Simulation summary

At the HSE06 level, Pt on Si's site in 3C-SiC (space group F-43m) (in its lowest form at each charge) (remark: the spin is unsure; not checked against measurements) shows a formation enthalpy change ΔHf of the defect (q = -1, EF = E_VBM) at -1.5% hydrostatic volumetric strain of 163 meV, a formation enthalpy change ΔHf of the defect (q = -1, EF = E_VBM) at +1.5% hydrostatic volumetric strain of -158 meV, a formation energy shift for q = -1 at EF = EV under -2% in-plane biaxial strain on (001), energetically preferred orientation of 189 meV, a formation energy shift for q = -1 at EF = EV under +2% in-plane biaxial strain on (001), energetically preferred orientation of -440 meV, a change in defect formation energy at -1% strain under uniaxial stress along [110] for charge state -1, most favorable orientation, Fermi level at the VBM of 3 meV and a change in defect formation energy at +1% strain under uniaxial stress along [110] for charge state -1, most favorable orientation, Fermi level at the VBM of -117 meV. At the HSE06 level, Ca on Al's site next to Zr on Al's site in wurtzite AlN (space group P63mc) (in its lowest form at each charge) (remark: not checked against measurements) shows a formation enthalpy change ΔHf of the defect (q = -1, EF = E_VBM) at -1.5% hydrostatic volumetric strain of 438 meV, a formation enthalpy change ΔHf of the defect (q = -1, EF = E_VBM) at +1.5% hydrostatic volumetric strain of -429 meV, a change in defect formation energy at -2% biaxial strain in the (001) plane for charge state -1, with the Fermi level at the VBM of 1344 meV, a change in defect formation energy at +2% biaxial strain in the (001) plane for charge state -1, with the Fermi level at the VBM of -1356 meV, a change in defect formation energy at -1% strain under uniaxial stress along [100] for charge state -1, most favorable orientation, Fermi level at the VBM of 228 meV and a change in defect formation energy at +1% strain under uniaxial stress along [100] for charge state -1, most favorable orientation, Fermi level at the VBM of -268 meV. According to HSE06, Si on Hf's site next to Ta on Hf's site in HfO2 (space group Pca21) (in its lowest form at each charge) (remark: the supercell may bias an open shell's anisotropy; not checked against measurements) has a formation enthalpy change ΔHf of the defect (q = -2, EF = E_VBM) at -1.5% hydrostatic volumetric strain of 124 meV, a formation enthalpy change ΔHf of the defect (q = -2, EF = E_VBM) at +1.5% hydrostatic volumetric strain of -128 meV, a change in defect formation energy at -2% biaxial strain in the (001) plane for charge state -2, with the Fermi level at the VBM of 223 meV, a change in defect formation energy at +2% biaxial strain in the (001) plane for charge state -2, with the Fermi level at the VBM of -378 meV, a change in defect formation energy at -1% strain under uniaxial stress along [100], charge state -2, Fermi level at the VBM of -1 meV and a change in defect formation energy at +1% strain under uniaxial stress along [100], charge state -2, Fermi level at the VBM of -30 meV. According to HSE06, the Y-Si pair (Y_Al–Si_Al) in corundum (Al2O3) (lowest-energy configuration for each charge state) (remark: not checked against measurements) has a formation enthalpy change ΔHf of the defect (q = +1, EF = E_VBM) at -1.5% hydrostatic volumetric strain of 235 meV, a formation enthalpy change ΔHf of the defect (q = +1, EF = E_VBM) at +1.5% hydrostatic volumetric strain of -231 meV, a change in defect formation energy at -2% biaxial strain in the (001) plane for charge state +1, with the Fermi level at the VBM of 770 meV, a change in defect formation energy at +2% biaxial strain in the (001) plane for charge state +1, with the Fermi level at the VBM of -512 meV, a change in defect formation energy at -1% strain under uniaxial stress along [100], charge state +1, Fermi level at the VBM of 131 meV and a change in defect formation energy at +1% strain under uniaxial stress along [100], charge state +1, Fermi level at the VBM of -94 meV. At the HSE06 level, Al on Si's site next to interstitial H in alpha-quartz SiO2 (space group P3221) (in its lowest form at each charge) (remark: the supercell may bias an open shell's anisotropy; not checked against measurements) shows a formation enthalpy change ΔHf of the defect (q = +1, EF = E_VBM) at -1.5% hydrostatic volumetric strain of 39 meV, a formation enthalpy change ΔHf of the defect (q = +1, EF = E_VBM) at +1.5% hydrostatic volumetric strain of -35 meV, a change in defect formation energy at -2% biaxial strain in the (001) plane for charge state +1, with the Fermi level at the VBM of 114 meV, a change in defect formation energy at +2% biaxial strain in the (001) plane for charge state +1, with the Fermi level at the VBM of -106 meV, a change in defect formation energy at -1% strain under uniaxial stress along [100] for charge state +1, most favorable orientation, Fermi level at the VBM of -1 meV and a change in defect formation energy at +1% strain under uniaxial stress along [100] for charge state +1, most favorable orientation, Fermi level at the VBM of -36 meV. At the HSE06 level, the vacancy-Ti pair (V_O–Ti_Mg) in periclase (MgO) (lowest-energy configuration for each charge state) (remark: the supercell may bias an open shell's anisotropy; not checked against measurements) shows a formation enthalpy change ΔHf of the defect (q = +1, EF = E_VBM) at -1.5% hydrostatic volumetric strain of 51 meV, a formation enthalpy change ΔHf of the defect (q = +1, EF = E_VBM) at +1.5% hydrostatic volumetric strain of -52 meV, a formation energy shift for q = +1 at EF = EV under -2% in-plane biaxial strain on (001), energetically preferred orientation of 111 meV, a formation energy shift for q = +1 at EF = EV under +2% in-plane biaxial strain on (001), energetically preferred orientation of -123 meV, a change in defect formation energy at -1% strain under uniaxial stress along [110] for charge state +1, most favorable orientation, Fermi level at the VBM of 48 meV and a change in defect formation energy at +1% strain under uniaxial stress along [110] for charge state +1, most favorable orientation, Fermi level at the VBM of 10 meV. At the HSE06 level, the Zn-O pair (Zn_Ga–O_P) in zinc blende GaP (lowest-energy configuration for each charge state) (remark: the pair may not be bound; not checked against measurements) shows a formation enthalpy change ΔHf of the defect (q = -2, EF = E_VBM) at -1.5% hydrostatic volumetric strain of -122 meV, a formation enthalpy change ΔHf of the defect (q = -2, EF = E_VBM) at +1.5% hydrostatic volumetric strain of 106 meV, a formation energy shift for q = -2 at EF = EV under -2% in-plane biaxial strain on (001), energetically preferred orientation of -564 meV, a formation energy shift for q = -2 at EF = EV under +2% in-plane biaxial strain on (001), energetically preferred orientation of -226 meV, a change in defect formation energy at -1% strain under uniaxial stress along [110] for charge state -2, most favorable orientation, Fermi level at the VBM of -211 meV and a change in defect formation energy at +1% strain under uniaxial stress along [110] for charge state -2, most favorable orientation, Fermi level at the VBM of -122 meV. According to HSE06, Ga-site Fe in zinc blende GaAs (lowest-energy configuration for each charge state) (remark: a doubtful electronic state) has a formation enthalpy change ΔHf of the defect (q = -1, EF = E_VBM) at -1.5% hydrostatic volumetric strain of 7 meV, a formation enthalpy change ΔHf of the defect (q = -1, EF = E_VBM) at +1.5% hydrostatic volumetric strain of -8 meV, a change in defect formation energy at -2% biaxial strain in the (001) plane for charge state -1, with the Fermi level at the VBM of -102 meV, a change in defect formation energy at +2% biaxial strain in the (001) plane for charge state -1, with the Fermi level at the VBM of -170 meV, a change in defect formation energy at -1% strain under uniaxial stress along [110], charge state -1, Fermi level at the VBM of -63 meV and a change in defect formation energy at +1% strain under uniaxial stress along [110], charge state -1, Fermi level at the VBM of -33 meV. According to HSE06, Sb on In's site in zinc-blende InP (space group F-43m) (in its lowest form at each charge) has a formation energy relative to the unstrained crystal at -1.5% hydrostatic volume strain, defect charge 0 of 80 meV, a formation energy relative to the unstrained crystal at +1.5% hydrostatic volume strain, defect charge 0 of -78 meV, a formation energy at -2% (001) biaxial strain relative to the unstrained crystal, q = 0 of 80 meV, a formation energy at +2% (001) biaxial strain relative to the unstrained crystal, q = 0 of -112 meV, a ΔEf (q = 0) at -1% strain under uniaxial stress along [110] of 13 meV and a ΔEf (q = 0) at +1% strain under uniaxial stress along [110] of -40 meV. At the HSE06 level, Se on Si's site next to interstitial N in diamond cubic Si (space group Fd-3m) (in its lowest form at each charge) shows a formation enthalpy change ΔHf of the defect (q = +1, EF = E_VBM) at -1.5% hydrostatic volumetric strain of 138 meV, a formation enthalpy change ΔHf of the defect (q = +1, EF = E_VBM) at +1.5% hydrostatic volumetric strain of -136 meV, a formation energy shift for q = +1 at EF = EV under -2% in-plane biaxial strain on (001), energetically preferred orientation of 178 meV, a formation energy shift for q = +1 at EF = EV under +2% in-plane biaxial strain on (001), energetically preferred orientation of -150 meV, a change in defect formation energy at -1% strain under uniaxial stress along [110] for charge state +1, most favorable orientation, Fermi level at the VBM of 63 meV and a change in defect formation energy at +1% strain under uniaxial stress along [110] for charge state +1, most favorable orientation, Fermi level at the VBM of -101 meV. At the HSE06 level, the vacancy-Ti pair (V_O–Ti_Zr) in monoclinic ZrO2 (space group P21/c, #14) (lowest-energy configuration for each charge state) (remark: the supercell may bias an open shell's anisotropy; not checked against measurements) shows a formation enthalpy change ΔHf of the defect (q = +1, EF = E_VBM) at -1.5% hydrostatic volumetric strain of -73 meV, a formation enthalpy change ΔHf of the defect (q = +1, EF = E_VBM) at +1.5% hydrostatic volumetric strain of 55 meV, a change in defect formation energy at -2% biaxial strain in the (001) plane for charge state +1, with the Fermi level at the VBM of -246 meV, a change in defect formation energy at +2% biaxial strain in the (001) plane for charge state +1, with the Fermi level at the VBM of 103 meV, a change in defect formation energy at -1% strain under uniaxial stress along [100], charge state +1, Fermi level at the VBM of -34 meV and a change in defect formation energy at +1% strain under uniaxial stress along [100], charge state +1, Fermi level at the VBM of 29 meV. According to HSE06, the O-Zr pair (O_i–Zr_La) in hexagonal La2O3 (space group P-3m1, #164) (lowest-energy configuration for each charge state) (remark: not checked against measurements) has a formation enthalpy change ΔHf of the defect (q = +1, EF = E_VBM) at -1.5% hydrostatic volumetric strain of 41 meV, a formation enthalpy change ΔHf of the defect (q = +1, EF = E_VBM) at +1.5% hydrostatic volumetric strain of -45 meV, a change in defect formation energy at -2% biaxial strain in the (001) plane for charge state +1, with the Fermi level at the VBM of -76 meV, a change in defect formation energy at +2% biaxial strain in the (001) plane for charge state +1, with the Fermi level at the VBM of 105 meV, a change in defect formation energy at -1% strain under uniaxial stress along [100] for charge state +1, most favorable orientation, Fermi level at the VBM of -37 meV and a change in defect formation energy at +1% strain under uniaxial stress along [100] for charge state +1, most favorable orientation, Fermi level at the VBM of -25 meV. At the HSE06 level, Ge-site Ti in α-quartz GeO2 (space group P3121, #152) (lowest-energy configuration for each charge state) (remark: not checked against measurements) shows a formation energy relative to the unstrained crystal at -1.5% hydrostatic volume strain, defect charge 0 of 40 meV, a formation energy relative to the unstrained crystal at +1.5% hydrostatic volume strain, defect charge 0 of -42 meV, a formation energy at -2% (001) biaxial strain relative to the unstrained crystal, q = 0 of 84 meV, a formation energy at +2% (001) biaxial strain relative to the unstrained crystal, q = 0 of -90 meV, a strain-induced shift in formation energy for the lowest-energy defect orientation, uniaxial stress along [100], -1% strain, q = 0 of 0 meV and a strain-induced shift in formation energy for the lowest-energy defect orientation, uniaxial stress along [100], +1% strain, q = 0 of -25 meV. At the HSE06 level, La-site Ca in rhombohedral LaAlO3 (space group R-3c, #167) (lowest-energy configuration for each charge state) (remark: rough, as the host's stress is far from linear; the supercell may bias an open shell's anisotropy; not checked against measurements) shows a formation energy relative to the unstrained crystal at -1.5% hydrostatic volume strain, defect charge 0 of -35 meV, a formation energy relative to the unstrained crystal at +1.5% hydrostatic volume strain, defect charge 0 of 30 meV, a formation energy at +2% (001) biaxial strain relative to the unstrained crystal, q = 0 of -6 meV, a strain-induced shift in formation energy for the lowest-energy defect orientation, uniaxial stress along [100], -1% strain, q = 0 of -8 meV and a strain-induced shift in formation energy for the lowest-energy defect orientation, uniaxial stress along [100], +1% strain, q = 0 of -13 meV. According to HSE06, the Ga-In pair (Ga_i–In_Ga) in beta-Ga2O3 (lowest-energy configuration for each charge state) (remark: not checked against measurements) has a formation enthalpy change ΔHf of the defect (q = +1, EF = E_VBM) at -1.5% hydrostatic volumetric strain of 496 meV, a formation enthalpy change ΔHf of the defect (q = +1, EF = E_VBM) at +1.5% hydrostatic volumetric strain of -496 meV, a change in defect formation energy at -2% biaxial strain in the (001) plane for charge state +1, with the Fermi level at the VBM of 738 meV, a change in defect formation energy at +2% biaxial strain in the (001) plane for charge state +1, with the Fermi level at the VBM of -710 meV, a change in defect formation energy at -1% strain under uniaxial stress along [100], charge state +1, Fermi level at the VBM of 125 meV and a change in defect formation energy at +1% strain under uniaxial stress along [100], charge state +1, Fermi level at the VBM of -125 meV. According to HSE06, the vacancy-Ti pair (V_N–Ti_Si) in beta-Si3N4 (lowest-energy configuration for each charge state) (remark: not checked against measurements) has a formation enthalpy change ΔHf of the defect (q = +1, EF = E_VBM) at -1.5% hydrostatic volumetric strain of 2 meV, a formation enthalpy change ΔHf of the defect (q = +1, EF = E_VBM) at +1.5% hydrostatic volumetric strain of -23 meV, a change in defect formation energy at -2% biaxial strain in the (001) plane for charge state +1, with the Fermi level at the VBM of -124 meV, a change in defect formation energy at +2% biaxial strain in the (001) plane for charge state +1, with the Fermi level at the VBM of -82 meV, a change in defect formation energy at -1% strain under uniaxial stress along [100] for charge state +1, most favorable orientation, Fermi level at the VBM of -68 meV and a change in defect formation energy at +1% strain under uniaxial stress along [100] for charge state +1, most favorable orientation, Fermi level at the VBM of -66 meV.